Simulation summary

Q: What does r2SCAN+rVV10 give for a slab model of the tetragonal ZrO2 (001) surface (P42/nmc, free-standing, 4 cation layers) (indexed on a 3.6 × 3.6 × 5.2 Å cell, in-plane lattice relaxed, with areas as cut, bare) (remark: not checked against measurements; the film left that phase as it relaxed, and what it became depends on the search; the k-mesh can miss a band edge)?
A: The ionisation energy (mean of both faces) is 8.40 eV, the electron affinity (mean of both faces) is 3.87 eV and the calculated band gap (counting any surface states) is 4.54 eV.

Task: estimate the one-shot HSE06 on r2SCAN+rVV10 orbitals and geometries result for a substrate-free HfO2 film 8 cation layers thick, cut parallel to the (-101) plane of the monoclinic P21/c crystal (with 1 × (O replaced by 2 F) on each face per 35 Å² cell) (remark: this method missed its lab check; the k-mesh can miss a band edge).
Answer: ionisation energy (from the bulk band edge, mean of both faces) 9.46 eV

Q: What does r2SCAN+rVV10 give for a free-standing (001) slab of polar orthorhombic (Pca21) Hf0.5Zr0.5O2 with 6 cation layers (polar axis c, Hf and Zr in alternate planes, with 4 H2O taken up on each face per 26 Å² cell, faces named by its polarization as cut) (remark: not checked against measurements; the film left that phase as it relaxed, and what it became depends on the search; some molecules are loosely bound and turn easily; sensitive to the arrangement of H; the k-mesh can miss a band edge)?
A: The ionisation energy (polarization's positive face) is 5.24 eV, the ionisation energy (polarization's negative face) is 5.23 eV, the electron affinity (polarization's positive face) is 1.06 eV, the electron affinity (polarization's negative face) is 1.06 eV and the calculated band gap (counting any surface states) is 4.18 eV.